Formula & Space group & System & Method & Remark & Result \\
\hline
La3In2 & - & (010)-oriented film, approximately 7 Å thick, with Al on the outermost In sites & GGA-PBEsol & - & avg. NN distance r_NN 2.967 Å; separation of the outermost nuclei along the surface normal 6.120 Å; substituent–host NN distance in the slab 2.720 Å \\
V4Rh & C2/m & (001) face, 7.9 Å thick & r²SCAN & - & surface formation energy 3.00 J/m² \\
NiZnAl4 & I41/amd & (110) surface, 4.1 Å film & r²SCAN & - & surface formation energy 1.37 J/m² \\
ordered Sc0.5Al0.5N & P3m1 & Sn-for-Al substitution (Sn_Al) (site 1 of 2), 1 out of 8 & r2SCAN+rVV10 & doubtful & cell spin magnetic moment 0.000 Bohr magnetons; largest atomic spin magnetic moment 0.000 Bohr magnetons \\
Cs3K2RbS6 & Imm2 & - & r²SCAN & - & mean atomic volume 39.4 Å³ per atom \\
Si4C3Ge & Pmc2_1 & neutral Ge on the Si site (Ge_Si) (next to 2 C), 32 atoms/cell & HSE & - & theoretical largest energy gap near the Fermi level 1.253 eV; theoretical ε(lowest unoccupied) − ε(highest occupied) 1.253 eV \\
MgPd4Sn2 & R-3m & (0001) face, 14.5 Å thick & HISS & - & DOS near E_F (about ±0.2 eV) 0.395 states/eV per atom \\
Al2Ga2NPAs2 & C2 & - & GGA-PBEsol & - & mean atomic volume 18.5 Å³ per atom \\
Y6Sb5Se & C2/m & - & r²SCAN & - & mean atomic volume 29.0 Å³ per atom \\
MnFePtNi3 & P4mm & (110) face, 7.4 Å thick & vdW-DF-cx & - & theoretical bandgap energy 0.00 eV \\
GaAl4N2P3 & I-4m2 & Pb-for-Al substitution (Pb_Al) (site 1 of 2), 1 out of 20 & SOGGA & - & cell spin magnetic moment 0.926 Bohr magnetons; largest atomic spin magnetic moment 0.114 Bohr magnetons \\
YbAu4 & C2/m & In substituting for Au, 1 in 24 & r²SCAN & - & substitution energy -0.07 eV \\
Bi2Sb2S3Te3 & - & neutral Bi-on-Te antisite (next to 2 Bi and 1 Sb) in a sheet, 20-atom cell & optB88-vdW & doubtful & work function 5.16 eV \\
FeCo3Pd2 & P-3m1 & (10-10) face, 9.0 Å thick & HSE & - & work function 4.51 eV \\
B2 WMo & Pm-3m & - & HSE & - & DOS near E_F (about ±0.4 eV) 0.361 states/eV per atom \\
FeCo2Pt & P4mm & - & HSEsol & - & DOS near E_F (about ±0.2 eV) 0.404 states/eV per atom; spin polarisation in the vicinity of the Fermi level -50.87 %; largest atomic spin magnetic moment 3.364 Bohr magnetons \\
MgY2HfO6 & R3 & - & r2SCAN+D3(BJ) & - & theoretical largest energy gap near the Fermi level 5.400 eV; theoretical ε(lowest unoccupied) − ε(highest occupied) 5.400 eV \\
V8W & I4/mmm & - & GGA-PBEsol & - & DOS near E_F (about ±0.2 eV) 1.518 states/eV per atom \\
anti-ReO3 Cu3N & - & vanadium-for-Cu substitution, 1 out of 24 & BEEF-vdW & - & theoretical ε(lowest unoccupied) − ε(highest occupied) 0.000 eV \\
Rb2Cu2HfTe4 & C2/m & As substituting for Te (3-fold site), 8.33% As & DFT-LDA & - & DOS near E_F (about ±0.4 eV) 0.195 states/eV per atom \\
Zr2RuPd & P4/mmm & (110) surface, 4.6 Å film & WC & - & theoretical bandgap energy 0.00 eV \\
SrCa5O6 & C2/m & (010) surface, 5.1 Å film & HSE & - & avg. NN distance r_NN 2.357 Å; z_max − z_min of the slab's atomic positions 3.292 Å; shortest interatomic distance d_min 2.341 Å \\
MgInSnBi & P4mm & - & r2SCAN+SOC & - & DOS near E_F (about ±0.2 eV) 0.409 states/eV per atom \\
alpha-TiCr2 & - & Sn-for-Ti substitution (Sn_Ti), 1 out of 8 & r2SCAN+SOC & - & DOS near E_F (about ±0.4 eV) 0.655 states/eV per atom \\